DFT results

K7(P6O18)(NO3)·H2O (space group P1)
functional: r2SCAN
calculated E_gap: 4.3 eV

NaSbBr₄ (space group C2/c)
functional: HSE06
calculated E_gap: 3.4 eV